Formula & Symmetry & Case & Theory & Remark & Result \\
\hline
HfSiO4 (hafnium orthosilicate) & I41/amd & La–vacancy defect pair (La_Hf–Va_O) & HSE06 hybrid DFT & - & transition level above valence band (-2/-3) 7.22 eV; transition level below conduction band (-2/-3) 0.02 eV \\
Co5GaMn4(001) surface & P4/mmm & a half-occupied layer of Ga termination above Co & r2SCAN meta-GGA & - & outer atoms move out from slab middle (Ga) -0.17 Å \\
MgO (magnesia) & - & Na hopping between interstitial positions, rock-salt, q=+1 & CCSD(T) embedded in RPA+ & this method missed its lab check & migration barrier (in all three dimensions) 0.32 eV \\
Ba2Bi2OZn2 & P63/mmc & interchange of one Bi atom and one Zn atom, charge: 0 & r2SCAN+rVV10 & - & energy to exchange two nearby atoms 2.51 eV \\
Co3Fe(110) surface & P4/mmm & Co3Fe termination above Co3Fe & r2SCAN meta-GGA & - & tensile surface stress averaged over directions 2.3 N/m \\
BCl2KO3Zn2 & R32 & vacant B site & r2SCAN with HSE06 band edges & - & transition level above valence band (+2/+1) 0.70 eV; transition level below conduction band (+2/+1) 4.89 eV; transition level above valence band (+1/0) 2.07 eV; transition level below conduction band (+1/0) 3.52 eV; transition level above valence band (0/-1) 2.33 eV; transition level below conduction band (0/-1) 3.26 eV \\
BaAu2Bi4 & Cmmm & - & r2SCAN+rVV10 & - & layer strain when freed -2.0 %; layer spacing in the crystal 9.44 Å; shortest contact between layers 3.88 Å \\
HfSe3 (hafnium triselenide) & P21/m & (10-1) face, a half-occupied layer of Se termination above Hf, a half-occupied layer of Se and Se, from the bulk band edges & r2SCAN+rVV10 & - & electron affinity 4.74 eV \\
Ca2ZrO4 & Pbam & interstitial O, in the growth that favours it most & r2SCAN with HSE06 band edges & further charges may be stable & formation energy with Fermi level in mid gap 1.02 eV \\
Ba2Si3O8 (dibarium trisilicate) & P21 & P-for-Si substitution, at (0.15, 0.02, 0.39), Wyckoff 2a & DD-RSH-CAM & - & transition level above valence band (+1/-1) 7.16 eV; transition level below conduction band (+1/-1) 1.61 eV \\
ordered In0.875Al0.125As & F-43m & As-on-Al antisite defect & HSE06 hybrid DFT & further charges may be stable & transition level above valence band (+2/+1) 0.23 eV; transition level below conduction band (+2/+1) 0.47 eV; transition level above valence band (+1/0) 0.52 eV; transition level below conduction band (+1/0) 0.17 eV \\
O11P4Sn(010) surface & Cmce & Sn termination above 2 O & r2SCAN meta-GGA & - & empty surface states below conduction bottom 0.59 eV; tensile surface stress averaged over directions 0.3 N/m \\